Relaxed structures from a DFT study of these cases:
- an O vacancy with added S near the interface of amorphous HfO2 on amorphous InGaZnO4
- an O vacancy near the interface of amorphous HfO2 on amorphous InGaZnO4

They can include metastable forms and reference structures, such as a clean host or a free molecule. Learned potentials proposed many of the starting structures, and made any amorphous part.

A periodic cell (Ga20Hf40In20O159SZn20, charge +6), relaxed in HSE06:
260
Lattice="11 0 0 0 11 0 0 0 26.3517" pbc="T T T"
O 7.884 0.988 0.024
O 6.055 8.389 0.093
In 1.702 9.277 0.239
O 4.438 5.654 0.437
O 5.167 0.086 0.457
Ga 0.863 4.319 0.706
O 3.419 8.231 0.656
In 9.497 2.138 0.863
O 10.349 5.558 0.852
Zn 5.181 2.02 0.984
O 0.198 7.917 1.175
O 7.692 9.751 1.506
Zn 6.984 7.53 1.599
O 7.173 5.45 1.734
In 4.793 9.57 1.768
In 1.872 1.03 1.887
O 1.831 5.392 1.946
In 9.717 9.485 1.889
O 0.754 10.256 1.868
Zn 7.244 0.583 1.981
O 0.799 2.866 2.014
In 3.647 6.562 2.13
O 3.619 2.174 2.17
Ga 9.01 5.518 2.192
O 6.565 2.42 2.35
O 8.756 7.437 2.4
O 9.225 3.688 2.622
Ga 0.691 6.77 2.553
O 9.199 0.943 2.697
O 5.307 7.779 2.748
O 3.22 10.483 2.8
Zn 2.832 3.771 2.859
Zn 6.114 4.221 2.859
O 2.061 7.773 3.243
O 5.856 10.878 3.357
O 4.423 4.865 3.469
Ga 1.683 9.612 3.535
Zn 4.281 1.022 3.645
Zn 8.113 2.484 3.747
O 10.444 5.933 3.662
In 0.033 3.826 3.782
O 10.352 9.298 3.953
O 1.241 0.669 4.052
In 10.23 0.406 4.554
O 1.904 4.026 4.597
In 9.136 7.607 4.559
In 5.835 7.386 4.675
Ga 6.901 10.46 4.748
O 7.476 6.128 4.782
O 6.829 3.334 4.996
O 7.354 8.757 4.982
O 8.253 0.65 5.314
O 10.192 2.694 5.292
O 3.969 6.715 5.268
O 3.843 1.894 5.361
O 2.263 9.538 5.353
In 3.617 4.667 5.495
In 2.139 0.671 5.957
Zn 5.587 2.204 5.995
Ga 7.228 4.81 5.997
Ga 3.111 8.095 6.074
O 6.013 0.125 6.287
O 0.061 10.753 6.429
O 9.934 7.589 6.508
O 4.85 8.563 6.745
Zn 0.443 8.841 6.663
Ga 10.835 3.223 6.908
O 5.653 5.082 7.001
Ga 7.662 0.763 7.089
O 8.511 4.923 7.313
O 1.874 7.616 7.294
O 1.202 1.989 7.422
Ga 4.924 10.228 7.488
O 3.182 4.478 7.566
O 0.182 4.908 7.566
Zn 5.611 7.028 7.641
O 6.706 2.229 7.689
Ga 9.833 6.203 7.657
O 3.233 10.875 7.687
Zn 1.838 5.859 8.03
O 9.726 2.442 8.246
In 10.65 0.461 8.315
O 8.626 10.798 8.287
Zn 2.536 2.805 8.489
O 7.255 7.333 8.628
Ga 4.762 4.601 8.717
In 7.878 3.572 8.787
O 0.71 9.692 8.879
O 5.942 10.547 8.968
In 7.62 9.217 9.178
O 4.612 6.455 9.252
Ga 2.48 10.219 9.252
O 4.264 2.862 9.41
O 10.25 6.935 9.435
Zn 5.741 1.474 9.508
O 6.339 4.543 9.919
O 2.138 6.119 9.964
O 3.785 9.116 9.978
Ga 10.977 8.547 10.131
In 10.581 2.944 10.188
O 1.522 3.354 10.186
O 2.225 0.671 10.286
O 9.106 4.285 10.322
O 7.481 2.024 10.402
O 10.445 0.939 10.523
In 6.403 6.633 10.484
Ga 3.312 7.401 10.489
O 9.281 9.335 10.649
Ga 9.679 5.906 10.885
O 6.561 8.897 11.062
In 8.559 0.453 11.161
Ga 1.727 4.896 11.198
O 1.457 8.34 11.212
Ga 5.012 10.018 11.18
O 5.043 0.858 11.292
In 3.37 2.121 11.339
Zn 6.854 3.431 11.632
O 8.171 6.587 11.599
Zn 1.013 0.374 11.746
O 4.626 6.819 11.879
O 0.084 5.277 11.969
O 3.12 4.139 12.109
In 8.381 8.511 12.436
Ga 4.367 5.236 12.788
O 4.326 9.499 12.803
O 0.184 10.059 12.782
O 2.128 1.545 12.931
O 5.893 4.242 13.042
O 8.039 10.726 12.993
O 8.307 2.458 13.052
S 9.797 2.787 13.063
Ga 1.065 8.454 13.055
O 1.929 6.708 13.429
O 10.303 7.613 13.361
Zn 5.387 8.033 13.457
O 10.451 1.604 13.719
Hf 0.078 5.892 14.026
O 7.182 7.979 13.961
O 9.97 3.947 14.051
Zn 9.992 10.459 14.123
O 4.222 5.584 14.629
Zn 4.079 10.09 14.555
Hf 7.309 0.837 14.685
Hf 1.708 1.446 14.849
O 5.705 2.178 14.907
O 1.767 8.764 14.868
Hf 5.575 4.171 15.218
Zn 8.043 6.906 15.196
Hf 2.897 7.088 15.277
O 4.588 8.313 15.374
O 9.686 5.948 15.516
O 8.728 10.71 15.548
O 0.416 10.931 15.587
O 3.141 0.276 15.651
O 1.312 5.765 15.722
O 5.872 10.763 15.678
O 8.407 2.25 15.756
O 2.862 2.796 15.805
O 7.184 5.12 15.774
O 0.346 2.371 16.117
Hf 9.047 4.161 16.261
Hf 9.892 1.024 16.634
Hf 4.573 1.525 16.558
Hf 1.065 9.436 16.798
O 7.583 7.748 16.889
Hf 5.956 9.039 17.013
O 5.126 3.658 17.083
O 2.345 7.68 17.181
O 10.639 8.015 17.189
Hf 1.694 3.188 17.543
O 10.791 4.322 17.457
Hf 0.673 6.3 17.644
O 5.16 7.353 17.898
O 10.21 10.444 17.94
O 5.845 1.316 18.047
O 8.269 4.526 18.001
Hf 6.774 6.007 18.201
O 2.13 10.194 18.217
O 9.309 1.945 18.319
O 3.348 2.08 18.257
Hf 8.95 8.61 18.293
O 7.399 9.919 18.291
O 4.852 9.853 18.514
O 2.049 4.998 18.553
O 0.888 1.927 18.845
Hf 3.492 8.35 19.03
Hf 5.16 3.041 19.199
Hf 9.882 3.755 19.35
O 8.028 7.048 19.29
O 10.554 5.893 19.364
O 5.756 5.03 19.53
O 1.564 7.576 19.595
Hf 6.24 0.104 19.743
Hf 9.82 0.499 19.723
Hf 2.514 0.678 19.712
O 9.964 8.617 20.024
O 6.788 2.321 20.201
O 4.502 1.153 20.346
O 8.618 4.653 20.548
Hf 1.414 5.657 20.495
O 0.54 0.006 20.633
O 4.201 7.401 20.615
O 2.936 9.753 20.556
O 8.174 10.89 20.64
O 4.105 3.721 20.807
O 0.443 3.955 20.769
O 9.683 2.175 20.854
Hf 9.263 6.567 20.995
Hf 0.735 8.967 21.105
O 2.256 1.866 21.395
O 5.984 9.845 21.433
Hf 7.505 3.416 21.744
Hf 4.639 5.587 21.657
O 0.199 6.877 21.78
O 7.907 7.744 21.859
Hf 0.412 2.206 21.957
O 2.547 5.82 22.083
O 6.52 5.13 22.217
Hf 4.098 2.227 22.344
Hf 4.156 9.128 22.273
Hf 7.906 9.682 22.367
O 10.119 9.452 22.538
O 2.083 8.572 22.593
O 4.017 0.114 22.823
O 6.125 2.333 22.867
O 8.967 5.591 22.872
O 5.067 7.306 23.069
O 4.159 4.196 23.228
O 8.629 2.88 23.333
O 0.597 0.761 23.468
Hf 7.247 6.65 23.549
Hf 1.54 6.882 23.543
O 0.397 3.351 23.561
O 8.521 10.994 23.949
O 7.25 8.683 24.078
O 3.244 2.016 24.288
Hf 9.662 4.368 24.412
Hf 10.388 10.355 24.375
O 3.958 9.184 24.483
O 6.119 0.244 24.563
Hf 7.208 1.996 24.639
O 0.094 5.946 24.631
O 2.976 6.263 24.749
Hf 4.118 0.16 24.866
O 5.898 5.781 24.864
O 0.631 8.544 24.9
Hf 1.2 1.987 25.037
Hf 3.993 4.307 25.193
O 8.493 6.275 25.256
Hf 4.606 7.373 25.311
O 5.562 3.007 25.695
O 8.235 3.552 25.713
Hf 7.304 9.964 25.748
O 10.779 0.731 25.927
O 10.745 3.274 25.946
Hf 10.159 7.219 25.881
O 9.312 9.174 25.873
O 2.257 3.632 26.013
O 2.368 0.315 26.113
Zn 6.886 4.859 26.266

A periodic cell (Ga20Hf40In20O159SZn20, charge +5, net moment 1 μB), relaxed in HSE06:
260
Lattice="11 0 0 0 11 0 0 0 26.3517" pbc="T T T"
O 7.889 0.982 0.011
O 6.072 8.374 0.088
In 1.721 9.268 0.245
O 5.185 0.07 0.447
O 4.456 5.649 0.444
Ga 0.88 4.319 0.707
O 3.436 8.22 0.661
In 9.49 2.14 0.863
O 10.361 5.553 0.856
Zn 5.215 2.008 0.998
O 0.207 7.919 1.17
O 7.685 9.742 1.502
Zn 6.996 7.517 1.606
O 7.182 5.428 1.759
In 4.812 9.56 1.77
In 1.886 1.02 1.89
O 1.845 5.39 1.946
In 9.722 9.519 1.883
O 0.767 10.253 1.856
Zn 7.267 0.573 1.989
O 0.84 2.867 2.014
O 3.644 2.153 2.166
Ga 9.02 5.498 2.191
In 3.667 6.547 2.154
O 6.618 2.405 2.343
O 8.776 7.43 2.377
Ga 0.695 6.765 2.541
O 9.248 0.875 2.648
O 9.242 3.655 2.616
O 5.328 7.772 2.751
O 3.224 10.461 2.788
Zn 2.855 3.747 2.867
Zn 6.152 4.194 2.927
O 2.06 7.768 3.231
O 5.853 10.868 3.342
O 4.431 4.843 3.465
Ga 1.68 9.602 3.533
O 10.448 5.914 3.644
Zn 4.268 0.988 3.653
Zn 8.147 2.461 3.789
In 0.061 3.825 3.765
O 10.377 9.285 3.939
O 1.253 0.653 4.047
In 10.241 0.386 4.547
In 9.142 7.599 4.535
O 1.922 4.021 4.6
In 5.844 7.415 4.698
Ga 6.903 10.472 4.737
O 7.475 6.141 4.793
O 7.383 8.776 4.942
O 6.794 3.373 4.952
O 8.236 0.711 5.248
O 10.187 2.659 5.226
O 3.954 6.738 5.194
O 2.272 9.529 5.345
O 3.834 1.859 5.352
In 3.626 4.705 5.498
In 2.138 0.642 5.968
Zn 5.568 2.211 5.978
Ga 7.202 4.819 6.005
Ga 3.117 8.087 6.067
O 6.019 0.121 6.27
O 0.068 10.731 6.418
O 9.959 7.532 6.459
Zn 0.439 8.81 6.647
O 4.866 8.554 6.714
Ga 10.823 3.149 6.855
O 5.623 5.119 6.981
Ga 7.668 0.794 7.06
O 8.48 4.897 7.322
O 1.866 7.574 7.253
O 1.197 1.968 7.417
O 0.17 4.83 7.521
Ga 4.952 10.214 7.487
O 6.697 2.256 7.627
O 3.175 4.481 7.554
Ga 9.835 6.15 7.612
Zn 5.641 7.058 7.679
O 3.253 10.856 7.678
Zn 1.803 5.832 8.023
O 9.668 2.342 8.137
O 8.611 10.67 8.103
In 10.566 0.347 8.329
Zn 2.547 2.792 8.448
Ga 4.738 4.628 8.733
O 7.25 7.371 8.672
In 7.812 3.581 8.832
O 0.722 9.646 8.853
O 5.945 10.546 8.973
O 4.58 6.484 9.242
Ga 2.47 10.235 9.242
O 10.301 6.854 9.347
In 7.66 9.257 9.275
O 4.244 2.861 9.389
Zn 5.708 1.464 9.489
O 6.284 4.562 9.935
O 2.118 6.118 9.941
In 10.621 2.876 9.975
O 3.76 9.131 9.979
Ga 10.997 8.464 10.095
O 2.141 0.711 10.224
O 1.524 3.366 10.17
O 7.416 2.058 10.312
O 9.189 4.226 10.258
O 10.326 0.937 10.548
In 6.37 6.636 10.508
Ga 3.277 7.411 10.497
O 9.357 9.192 10.621
Ga 9.658 5.877 10.801
O 6.522 8.877 11.087
Ga 1.682 4.908 11.184
O 1.464 8.329 11.212
Ga 4.992 10.019 11.177
O 4.983 0.86 11.263
In 3.323 2.138 11.319
In 8.485 0.773 11.515
O 8.176 6.536 11.555
Zn 0.959 0.4 11.707
Zn 6.727 3.276 11.803
O 0.069 5.444 11.938
O 4.578 6.833 11.881
O 3.097 4.173 12.083
In 8.412 8.442 12.409
Ga 4.295 5.281 12.839
O 4.301 9.529 12.814
O 2.149 1.514 12.922
O 0.318 10.15 12.906
O 7.658 2.021 12.995
O 8.165 10.471 13.042
O 5.834 4.328 13.126
Ga 1.126 8.523 13.067
S 10.252 3.047 13.248
O 2.028 6.796 13.447
Zn 5.397 8.085 13.422
O 10.356 7.725 13.49
O 10.452 1.603 13.621
O 0.453 3.763 13.864
O 7.162 7.806 13.886
Hf 0.196 5.961 14.009
Zn 9.919 10.27 14.14
Hf 7.235 0.921 14.622
Zn 4.026 10.127 14.568
O 4.137 5.562 14.702
Hf 1.593 1.496 14.812
O 1.816 8.818 14.919
O 5.59 2.205 14.969
O 9.514 5.525 15.067
Zn 7.988 6.77 15.162
Hf 5.524 4.191 15.274
Hf 2.938 7.147 15.326
O 4.621 8.327 15.375
O 8.629 10.729 15.538
O 3.013 0.296 15.647
O 0.33 10.944 15.601
O 8.358 2.291 15.716
O 5.746 10.781 15.681
O 2.738 2.794 15.844
O 1.255 5.937 15.784
O 7.087 5.138 16.01
O 0.19 2.379 16.166
Hf 9.053 4.075 16.367
Hf 9.789 0.975 16.62
Hf 4.479 1.506 16.565
O 7.634 7.772 16.834
Hf 1.076 9.485 16.787
Hf 5.979 9.072 16.978
O 4.995 3.644 17.116
O 2.405 7.742 17.238
O 10.653 8.011 17.178
O 10.814 4.411 17.47
Hf 1.626 3.186 17.564
Hf 0.771 6.378 17.758
O 5.195 7.383 17.899
O 5.794 1.33 18.048
O 10.179 10.45 17.963
O 8.323 4.551 18.085
Hf 6.777 6.015 18.173
O 2.095 10.239 18.243
O 9.277 1.997 18.298
O 3.271 2.063 18.292
Hf 8.951 8.614 18.285
O 7.398 9.929 18.285
O 4.855 9.872 18.502
O 2.074 4.966 18.605
O 0.801 1.978 18.927
Hf 3.53 8.373 19.042
Hf 5.116 3.047 19.189
O 8.049 7.052 19.271
Hf 9.915 3.785 19.387
O 10.594 5.893 19.423
O 5.769 5.017 19.508
O 1.592 7.546 19.602
Hf 6.237 0.127 19.726
Hf 9.83 0.558 19.708
Hf 2.495 0.688 19.744
O 9.992 8.574 20.025
O 6.769 2.315 20.186
O 4.485 1.162 20.361
O 8.65 4.669 20.599
Hf 1.447 5.636 20.554
O 4.231 7.411 20.627
O 2.942 9.758 20.564
O 8.194 10.895 20.617
O 0.522 0.015 20.656
O 4.089 3.743 20.818
O 0.451 3.966 20.846
O 9.654 2.205 20.877
Hf 9.28 6.593 21.004
Hf 0.73 8.97 21.119
O 2.248 1.875 21.428
O 5.991 9.867 21.431
Hf 7.506 3.402 21.722
Hf 4.663 5.595 21.669
O 0.226 6.885 21.81
O 7.895 7.757 21.848
Hf 0.398 2.2 21.979
O 2.583 5.847 22.126
O 6.542 5.13 22.218
Hf 4.1 2.233 22.349
Hf 4.165 9.133 22.282
Hf 7.906 9.694 22.352
O 10.13 9.443 22.541
O 2.095 8.589 22.602
O 4.019 0.115 22.829
O 6.13 2.329 22.862
O 8.993 5.647 22.905
O 5.084 7.311 23.081
O 4.181 4.198 23.239
O 8.626 2.909 23.333
O 0.608 0.755 23.48
O 0.393 3.343 23.584
Hf 7.261 6.66 23.558
Hf 1.546 6.908 23.571
O 8.533 0.013 23.927
O 7.273 8.695 24.074
O 3.253 2.018 24.294
Hf 9.665 4.379 24.424
Hf 10.387 10.358 24.38
O 3.969 9.183 24.491
O 6.127 0.245 24.552
Hf 7.215 2 24.634
O 0.104 5.95 24.653
O 2.982 6.263 24.768
Hf 4.127 0.162 24.87
O 5.91 5.776 24.866
O 0.638 8.547 24.906
Hf 1.206 1.984 25.05
Hf 4.007 4.304 25.202
O 8.49 6.278 25.287
Hf 4.616 7.366 25.321
O 5.572 2.998 25.7
O 8.24 3.552 25.721
Hf 7.3 9.966 25.749
O 10.782 0.731 25.927
Hf 10.159 7.223 25.895
O 9.316 9.185 25.874
O 10.751 3.274 25.959
O 2.267 3.632 26.01
O 2.377 0.312 26.113
Zn 6.885 4.858 26.286

A periodic cell (Ga20Hf40In20O159SZn20, charge +4), relaxed in HSE06:
260
Lattice="11 0 0 0 11 0 0 0 26.3517" pbc="T T T"
O 7.888 0.995 0.005
O 6.09 8.375 0.077
In 1.732 9.285 0.253
O 5.194 0.075 0.447
O 4.461 5.67 0.446
Ga 0.895 4.334 0.711
O 3.455 8.247 0.663
In 9.475 2.164 0.871
O 10.371 5.571 0.853
Zn 5.262 2.01 1.018
O 0.211 7.948 1.166
O 7.675 9.76 1.5
Zn 7.014 7.543 1.613
O 7.204 5.446 1.762
In 4.832 9.591 1.795
In 1.913 1.047 1.913
O 1.858 5.424 1.933
In 9.732 9.58 1.883
O 0.793 10.28 1.857
O 0.885 2.898 2.021
Zn 7.298 0.58 2.051
O 3.688 2.165 2.184
Ga 9.04 5.513 2.201
In 3.679 6.577 2.164
O 6.682 2.43 2.338
O 8.795 7.454 2.372
Ga 0.706 6.795 2.534
O 9.296 0.839 2.606
O 9.271 3.665 2.616
O 5.346 7.799 2.747
O 3.239 10.479 2.806
Zn 2.91 3.772 2.866
Zn 6.177 4.206 2.94
O 2.069 7.801 3.218
O 5.876 10.896 3.398
O 4.468 4.896 3.465
Ga 1.678 9.629 3.548
O 10.462 5.938 3.637
Zn 4.269 0.99 3.698
In 0.116 3.866 3.773
Zn 8.193 2.515 3.854
O 10.395 9.318 3.931
O 1.265 0.692 4.054
In 9.141 7.641 4.524
In 10.256 0.418 4.556
O 1.986 4.063 4.576
In 5.844 7.467 4.705
O 7.461 6.168 4.776
Ga 6.913 10.528 4.831
O 7.39 8.816 4.939
O 6.779 3.374 4.983
O 8.256 0.786 5.231
O 10.195 2.692 5.17
O 3.937 6.818 5.183
O 3.822 1.84 5.388
O 2.248 9.572 5.357
In 3.652 4.775 5.517
In 2.099 0.688 6.01
Zn 5.552 2.193 6.043
Ga 7.163 4.852 5.999
Ga 3.111 8.154 6.093
O 6.095 0.181 6.362
O 9.944 7.589 6.442
O 0.051 10.792 6.449
O 4.866 8.622 6.724
Zn 0.409 8.875 6.699
Ga 10.677 3.169 6.88
O 5.543 5.163 6.902
Ga 7.888 1.034 7.101
O 0.136 4.886 7.338
O 8.436 4.934 7.305
O 1.866 7.636 7.287
O 1.071 2.008 7.478
Ga 4.981 10.283 7.516
O 3.125 4.503 7.559
Ga 9.802 6.175 7.557
O 6.607 2.293 7.712
Zn 5.606 7.088 7.657
O 3.252 10.879 7.678
O 9.342 2.207 7.803
Zn 1.738 5.858 7.977
O 8.606 10.696 8.138
In 10.571 0.491 8.395
Zn 2.39 2.885 8.52
O 7.242 7.382 8.609
Ga 4.714 4.621 8.704
O 0.694 9.702 8.843
In 7.875 3.566 8.857
O 5.863 10.549 9.101
O 4.578 6.49 9.217
In 7.655 9.259 9.223
Ga 2.465 10.211 9.213
O 10.332 6.913 9.274
O 4.157 2.891 9.392
Zn 5.696 1.546 9.465
O 6.289 4.569 9.824
O 9.484 4.238 9.924
O 2.127 6.091 9.905
O 3.741 9.114 9.975
Ga 10.981 8.511 10.07
O 2.163 0.637 10.267
O 1.444 3.285 10.281
O 7.457 2.056 10.372
In 6.396 6.612 10.454
Ga 3.296 7.386 10.458
O 10.3 0.932 10.555
O 9.333 9.21 10.625
Ga 9.736 5.86 10.679
In 10.569 2.923 10.985
O 6.546 8.837 11.053
Ga 5.04 10.06 11.076
Ga 1.744 4.889 11.157
O 1.434 8.291 11.192
O 5.019 0.942 11.285
In 3.282 2.125 11.315
O 8.234 6.457 11.441
In 8.439 0.581 11.47
Zn 0.988 0.264 11.711
Zn 6.622 3.024 11.896
O 0.07 5.309 11.892
O 4.593 6.81 11.853
O 3.127 4.161 12.098
In 8.46 8.328 12.396
Ga 4.348 5.264 12.82
O 4.397 9.591 12.763
O 2.061 1.497 12.904
O 0.248 10.049 12.878
O 7.7 1.866 13.017
Ga 1.065 8.423 13.047
O 5.843 4.24 13.114
O 8.135 10.342 13.059
O 2.025 6.726 13.427
O 10.355 7.565 13.415
Zn 5.436 8.118 13.354
S 10.068 2.961 13.456
O 10.391 1.493 13.839
O 7.156 7.616 13.792
O 0.402 3.689 13.927
Hf 0.232 5.819 14.006
Zn 9.889 10.33 14.122
Zn 3.982 10.106 14.518
Hf 7.213 0.844 14.663
O 4.178 5.539 14.685
Hf 1.518 1.515 14.801
O 1.816 8.775 14.879
O 5.569 2.158 14.957
O 9.56 5.53 15.134
Zn 8.009 6.732 15.16
Hf 5.54 4.148 15.266
Hf 2.956 7.114 15.294
O 4.624 8.314 15.332
O 2.978 0.284 15.601
O 8.6 10.652 15.573
O 0.325 10.917 15.617
O 5.708 10.744 15.698
O 8.296 2.226 15.776
O 1.295 5.892 15.786
O 2.698 2.775 15.853
O 7.105 5.088 16.004
O 0.146 2.368 16.233
Hf 9.096 4.017 16.351
Hf 4.443 1.475 16.548
Hf 9.762 0.933 16.623
O 7.642 7.757 16.808
Hf 1.109 9.463 16.758
Hf 5.97 9.039 16.968
O 4.973 3.603 17.092
O 2.429 7.723 17.216
O 10.677 8.008 17.172
O 10.837 4.406 17.486
Hf 1.621 3.173 17.58
Hf 0.782 6.362 17.744
O 5.203 7.347 17.88
O 5.772 1.3 18.036
O 10.162 10.436 17.984
O 8.362 4.53 18.064
Hf 6.805 5.983 18.141
O 2.096 10.233 18.231
O 3.261 2.04 18.294
O 9.284 1.978 18.31
Hf 8.957 8.604 18.269
O 7.386 9.897 18.281
O 4.853 9.838 18.5
O 2.086 4.961 18.617
O 0.798 1.98 18.968
Hf 3.537 8.342 19.034
Hf 5.118 3.022 19.172
O 8.061 7.034 19.25
Hf 9.923 3.775 19.387
O 10.603 5.888 19.421
O 5.807 4.966 19.456
O 1.594 7.542 19.59
Hf 6.237 0.108 19.713
Hf 9.838 0.554 19.715
Hf 2.495 0.671 19.746
O 9.99 8.559 20.02
O 6.771 2.291 20.175
O 4.484 1.146 20.359
O 8.652 4.662 20.594
Hf 1.45 5.637 20.551
O 4.229 7.37 20.613
O 2.951 9.738 20.556
O 8.194 10.885 20.607
O 0.533 0.001 20.659
O 4.114 3.74 20.818
O 9.654 2.201 20.892
O 0.452 3.972 20.858
Hf 9.282 6.59 20.993
Hf 0.731 8.957 21.111
O 2.254 1.874 21.428
O 5.989 9.857 21.426
Hf 7.502 3.393 21.708
Hf 4.655 5.586 21.692
O 0.228 6.889 21.807
O 7.894 7.755 21.837
Hf 0.405 2.205 21.98
O 2.575 5.838 22.135
O 6.545 5.13 22.208
Hf 4.103 2.228 22.347
Hf 4.166 9.137 22.283
Hf 7.914 9.693 22.346
O 10.129 9.443 22.536
O 2.097 8.588 22.599
O 4.022 0.113 22.828
O 6.13 2.328 22.855
O 8.998 5.657 22.905
O 5.084 7.315 23.078
O 4.181 4.197 23.249
O 8.614 2.926 23.334
O 0.614 0.761 23.479
O 0.388 3.345 23.587
Hf 7.265 6.667 23.552
Hf 1.547 6.912 23.576
O 8.535 0.019 23.916
O 7.279 8.7 24.067
O 3.251 2.012 24.285
Hf 9.67 4.387 24.423
Hf 10.387 10.367 24.377
O 3.971 9.19 24.49
O 6.127 0.256 24.55
Hf 7.212 2.014 24.64
O 0.103 5.963 24.654
O 2.986 6.276 24.77
Hf 4.128 0.17 24.875
O 5.913 5.78 24.863
O 0.643 8.56 24.908
Hf 1.207 1.987 25.056
Hf 4.02 4.318 25.215
O 8.49 6.289 25.286
Hf 4.623 7.38 25.331
O 5.572 2.997 25.701
O 8.245 3.566 25.723
Hf 7.3 9.982 25.752
O 10.781 0.736 25.918
Hf 10.161 7.241 25.901
O 9.315 9.201 25.875
O 10.758 3.283 25.97
O 2.277 3.642 26.004
O 2.385 0.331 26.118
Zn 6.914 4.898 26.287
